At the r²SCAN+D3(BJ) level, SiSSe (space group P21/c) (+2% uniaxial strain along [001], other dimensions held) shows an average electron effective mass of 0.73 m_e.

According to DFT (PBEsol), Cs2CaPbBr6 (space group Fm-3m) has an average electron effective mass of 0.42 m_e.

According to r²SCAN+D3(BJ), zirconium platinum sulfide (ZrPtS4) (space group C2/m, no. 12) has an average electron effective mass of 0.80 m_e.

According to r²SCAN+rVV10, lanthanum tungsten oxide (La2WO6) (space group Pmn2_1, no. 31) ((001)-plane biaxial strain: -1.5%) has an average electron effective mass of 1.46 m_e.